{"formula": "MoRh4Pt4", "sg": "I4/mmm, no. 139", "case": "neutral Pt vacancy, simulation box of 27 atoms", "xc": "DFT-HSE06", "density of states within about 0.4 eV of the Fermi level [states/eV per atom]": 0.629}
{"formula": "Ba2Rh3IrSn4", "sg": "P-4m2, no. 115", "case": "neutral Rh vacancy (4-fold site), simulation box of 30 atoms", "xc": "GAM", "density of states within about 0.4 eV of the Fermi level [states/eV per atom]": 0.628}
{"formula": "PdNiGe", "sg": "P4/nmm, no. 129", "case": "Si-on-Ge substitution, 1 in every 8 substituted", "xc": "WC", "density of states within about 0.4 eV of the Fermi level [states/eV per atom]": 0.228}
{"formula": "NiCu7Zn4", "sg": "P-1, no. 2", "xc": "r²SCAN+rVV10", "density of states within about 0.4 eV of the Fermi level [states/eV per atom]": 0.319}
{"formula": "Ti3Cu4Ge2", "sg": "P31m, no. 157", "xc": "r²SCAN+rVV10", "density of states within about 0.4 eV of the Fermi level [states/eV per atom]": 0.488}
{"formula": "TiNb6Ga", "sg": "Amm2, no. 38", "case": "Si-on-Ga substitution, 1 in every 4 substituted", "xc": "DFT-HSE06", "density of states within about 0.4 eV of the Fermi level [states/eV per atom]": 0.848}
{"formula": "Ca8Sb5Te", "sg": "I-4, no. 82", "case": "Sn-on-Sb substitution (site 1 of 2), 1 in every 10 substituted", "xc": "DFT-PBEsol", "remark": "doubtful: the average over energy may be far from the value at the Fermi level itself, and can even change the other way", "density of states within about 0.4 eV of the Fermi level [states/eV per atom]": 0.382}
{"formula": "Ti3WAl2", "sg": "P4/mmm", "case": "neutral W vacancy, 24-atom cell", "xc": "SG4", "density of states within about 0.4 eV of the Fermi level [states/eV per atom]": 0.853}
{"formula": "Ba2Ti6O13", "sg": "C2/m, no. 12", "xc": "HSE12", "density of states within about 0.4 eV of the Fermi level [states/eV per atom]": 0.063}
{"formula": "ScFe2SnO6", "sg": "R3, no. 146", "xc": "DFT-HSE06", "density of states within about 0.4 eV of the Fermi level [states/eV per atom]": 0.026, "spin polarisation near the Fermi level [%]": -16.83, "largest spin moment on one atom [μB]": 4.111}
{"formula": "Au2Ag7", "sg": "P-31m", "xc": "DFT-r2SCAN", "remark": "doubtful", "density of states within about 0.4 eV of the Fermi level [states/eV per atom]": 0.279}
{"formula": "Mg2FeO4", "sg": "Fddd, no. 70", "case": "neutral interstitial O, simulation box of 28 atoms", "xc": "DFT-PBEsol", "remark": "doubtful: it relaxed to a cell whose proportions differ from the given one's by over 8%", "density of states within about 0.4 eV of the Fermi level [states/eV per atom]": 0.381, "spin polarisation near the Fermi level [%]": 81.49, "net spin moment of the cell [μB]": 16, "largest spin moment on one atom [μB]": 3.193}
{"formula": "Ta3Mo3CN5", "sg": "P2, no. 3", "xc": "DFT-HSE06", "density of states within about 0.4 eV of the Fermi level [states/eV per atom]": 0.251, "energy of mixing from TaMoN2 and TaMoC2 in the Pmm2 structure [meV/atom]": -77.35}
{"formula": "TaNb4Cu4Si4", "sg": "I4/m, no. 87", "case": "neutral Cu vacancy, simulation box of 26 atoms", "xc": "HSE12s", "density of states within about 0.4 eV of the Fermi level [states/eV per atom]": 0.277}
{"formula": "Ba2RhPdGa", "sg": "P4/nmm", "xc": "DFT-PBEsol", "density of states within about 0.4 eV of the Fermi level [states/eV per atom]": 0.446}
{"formula": "Ta3Nb5C4N4", "sg": "Cm, no. 8", "xc": "DFT-PBEsol", "density of states within about 0.4 eV of the Fermi level [states/eV per atom]": 0.389}